{"compound": "NbWMo₂", "space_group": "P4/mmm, no. 123", "system": "neutral H interstitial defect, 32-atom cell, from the pure elements", "method": "HSE06", "remark": "doubtful: it includes the strain energy of another functional's geometry", "defect formation energy [eV]": 0.12}
{"compound": "ordered Ba₀.₅Ca₀.₅MgPH", "space_group": "Imma, no. 74", "method": "HSE06", "theoretical density [g/cm3]": 3.041, "mean nearest-neighbour (NN) spacing [Å]": 2.491, "lattice parameter a [Å]": 5.940, "lattice parameter b [Å]": 6.007, "c-axis lattice parameter [Å]": 17.75, "average nearest-neighbor distance around Ba (CN = 4) [Å]": 2.640}
{"compound": "PtPd₆Au", "space_group": "P4/mmm, no. 123", "system": "Ir substituting for Pt, 1 in 4", "method": "HSEsol", "density of states within about 0.4 eV of the Fermi energy [states/eV per atom]": 1.011}
{"compound": "CaLa₃Pt₈", "space_group": "Cm, no. 8", "method": "vdW-DF-C09", "density of states within about 0.4 eV of the Fermi energy [states/eV per atom]": 0.536}
{"compound": "Zr₅Se₂S₂", "space_group": "C2/m, no. 12", "method": "r2SCAN", "average nearest-neighbor distance around Se (CN = 6) [Å]": 2.809, "average nearest-neighbor distance around S (CN = 6) [Å]": 2.666}
{"compound": "CaZnP", "space_group": "C2/m", "method": "WC", "electron effective mass m* [mₑ]": 0.43}
{"compound": "AuAg₂Sn", "space_group": "I-4m2, no. 119", "system": "(1 0 0) facet, 4.3 Å film", "method": "PBEsol", "work function [eV]": 4.33}
{"compound": "NaC", "space_group": "Immm", "system": "(010) surface, 8.1 Å film", "method": "LDA", "VBM depth below vacuum [eV]": 5.25}
{"compound": "Mo₃S₅Te", "space_group": "Cm, no. 8", "system": "2D sheet, 1 layer", "method": "r2SCAN+D3(BJ)", "remark": "doubtful", "E_vac − E_CBM [eV]": 3.81}
{"compound": "W₃VS₄Se₄", "space_group": "Cm, no. 8", "system": "neutral S-on-Se antisite (site 4 of 4), 24-atom cell", "method": "r2SCAN", "density of states within about 0.4 eV of the Fermi energy [states/eV per atom]": 0.279}
{"compound": "ordered InP₀.₆As₀.₄", "space_group": "R-3m, no. 166", "system": "(11-20) facet, 7.8 Å film", "method": "PBEsol", "γ_surf [J/m^2]": 0.65}
{"compound": "CuBC₄N₄", "space_group": "P-43m, no. 215", "system": "vanadium substituting for Cu, 1 in 4", "method": "HSE12s", "net spin magnetic moment per cell [Bohr magnetons]": 4, "maximum site-projected spin moment [Bohr magnetons]": 2.659}
{"compound": "PdNi₃", "space_group": "R-3m, no. 166", "method": "r2SCAN", "elastic tensor component C12 [GPa]": 150.5, "elastic tensor component C13 [GPa]": 125.4, "elastic tensor component C33 [GPa]": 352.2, "elastic tensor component C44 [GPa]": 78.43, "maximum site-projected spin moment [Bohr magnetons]": 0.867, "Hill-averaged Poisson ratio": 0.313}
{"compound": "YRh₃Sn₂", "space_group": "P6mm, no. 183", "method": "r2SCAN", "lattice parameter a [Å]": 5.679, "c-axis lattice parameter [Å]": 4.220}
{"compound": "Ba₂NbIrO₆", "space_group": "Fm-3m, no. 225", "system": "Sr substituting for Ba, 1 in 8", "method": "r2SCAN", "lattice parameter a [Å]": 8.108, "doped-site bond distance d_avg, averaged over the 12 nearest neighbours [Å]": 2.832, "ΔV/V (per-atom volumes) [%]": -0.589}
{"compound": "BaPtAuBi2", "system": "(100) film, about 10 Å thick (on the ordered crystal's own axes), with P for the outermost Bi", "method": "PBEsol", "density of states within about 0.2 eV of the Fermi energy [states/eV per atom]": 0.433}
{"compound": "ordered Sr₀.₈Ca₀.₂S", "space_group": "I4/mmm, no. 139", "method": "HSE06", "heat of formation [eV/atom]": -2.32}
{"compound": "Mg₂LaPt", "space_group": "Cmcm, no. 63", "method": "HSE06", "bulk modulus B_0 [GPa]": 63}
{"compound": "ordered CrSn₀.₅Si₁.₅", "space_group": "C2, no. 5", "method": "PBEsol", "volume per atom [Å3/atom]": 13.4}
{"compound": "HfTi4C5", "space_group": "I4/mmm", "system": "(110) surface, 8.7 Å film", "method": "r2SCAN", "work function [eV]": 4.33}
{"compound": "Zr₂NiSi₂", "space_group": "C2/m, no. 12", "method": "HSE06", "computed VBM–CBM gap [eV]": 0.00}
{"compound": "V₇Cr", "space_group": "I4/mmm, no. 139", "system": "(1 0 0) facet, 6.2 Å film", "method": "PBEsol", "γ_surf [J/m^2]": 2.83}
{"compound": "RbCaCl₃", "space_group": "P4/mbm, no. 127", "system": "(1 0 0) facet, 7.4 Å film", "method": "WC", "VBM depth below vacuum [eV]": 6.70}
{"compound": "CdZn2Se3", "space_group": "P21/m", "system": "sheet, 1 layer", "method": "optPBE-vdW", "computed lowest direct bandgap [eV]": 1.991}